Computed values

rev-vdW-DF2 gives the band of the O-H stretch of OH bonded to Hf (the 3rd highest in wavenumber of 3 such; one mode per cell) at the reacting site before the step Hf-O-H* + Ti(OMe)4 → Hf-O-Ti(OMe)3* + MeOH (earlier: HfCl4 binds at O-H and loses Cl as HCl, then H2O replaces the grafted group's Cl with OH, releasing HCl (three times)) on α-cristobalite SiO2(101) surface with 4.9 single silanol groups per nm² (1.6 nm² cell) (remark: not checked against measurements) an infrared intensity (per cell, field normal to the surface) of 19 km/mol.